BaPd$_{2}$Bi$_{2}$ [P4/nmm] by r2SCAN+rVV10 => intensity reflection coefficient at 450 nm 36 %, intensity reflection coefficient at 550 nm 34 %, intensity reflection coefficient at 633 nm 56 %, intensity reflection coefficient at 650 nm 58 %
HfFeCo2 [R-3m] by r2SCAN meta-GGA => number of electrons in occupied 5d states per Hf atom 3.2, mean energy of the filled hafnium 5d states measured from the Fermi level -2.79 eV, number of electrons in occupied 3d states per Fe atom 6.7, mean energy of the filled iron 3d states measured from the Fermi level -3.08 eV, number of electrons in occupied 3d states per Co atom 7.8, mean energy of the filled cobalt 3d states measured from the Fermi level -2.61 eV
Li3PuO4 [I4/mmm] by r2SCAN meta-GGA => Pu–O nearest-neighbor distance 1.96 Å, Li–O nearest-neighbor distance 2.07 Å
SrPdAs [P-6m2] by r2SCAN meta-GGA => number of electrons in occupied 4d states per Pd atom 9.4, mean energy of the filled palladium 4d states measured from the Fermi level -2.82 eV, number of electrons in occupied 4s states per As atom 1.7, mean energy of the filled arsenic 4s states measured from the Fermi level -10.76 eV, number of electrons in occupied 4p states per As atom 4.2, mean energy of the filled arsenic 4p states measured from the Fermi level -2.48 eV
YPd$_{2}$O$_{4}$ [I4$_{1}$/a] by r2SCAN meta-GGA => incompressibility 175 GPa
Ca$_{10}$(PO$_{4}$)$_{6}$Se [P-3] by r2SCAN meta-GGA => bulk modulus of elasticity 87.5 GPa
HgZn(SCN)$_{4}$ [I-4] by r2SCAN meta-GGA => C–N nearest-neighbor distance 1.16 Å, C–S nearest-neighbor distance 1.64 Å, Zn–N nearest-neighbor distance 1.94 Å, Hg–S nearest-neighbor distance 2.59 Å
Cs$_{3}$Li$_{2}$PuCl$_{9}$ [P-3m1] by r2SCAN+U => Li–Cl nearest-neighbor distance 2.33 Å, Pu–Cl nearest-neighbor distance 2.60 Å, Cs–Cl nearest-neighbor distance 3.58 Å
Ce4O4S3 [Pbam] by r2SCAN meta-GGA => (ρλ)_max (worst transport axis) 688 ×10⁻¹⁶ Ω m², charge-current spin polarization P$_{j}$ 50 %
Mg$_{4}$Rh [Pbam] by r2SCAN meta-GGA => average net Bader charge per Mg atom 1.25 e, average net Bader charge per Rh atom -5.01 e
TaMnB$_{3}$ [Cmcm] by r2SCAN meta-GGA => V/N 9 Å^3/atom
Ba$_{3}$PdIn$_{3}$Sn$_{2}$ [P-62m] by r2SCAN meta-GGA => σ$_{abs}$/V for a small spherical nanoparticle in water at λ = 400–700 nm 17 μm²/μm³, σ$_{abs}$/V for a small spherical nanoparticle in water at λ = 700–1350 nm 4.8 μm²/μm³
HfTi$_{2}$Rh$_{5}$ [Pbam] by r2SCAN meta-GGA => V/N 15 Å^3/atom
InCrTe$_{2}$ [P-3m1] by r2SCAN+rVV10 => Cr–Te nearest-neighbor distance 2.78 Å, In–Te nearest-neighbor distance 3.32 Å
CsCeReN4 [P21/m] by HSE06 hybrid DFT => theoretical lowest direct bandgap 2.45 eV, theoretical band gap with SOC 2.31 eV, theoretical min. direct gap (incl. SOC) 2.35 eV
PbCdOS [P63mc] by r2SCAN meta-GGA => E_above_hull 91 meV atom⁻¹, cohesive energy 3.36 eV per atom, density 7.02 g/cc, formation energy per atom including spin-orbit coupling -0.866 eV per atom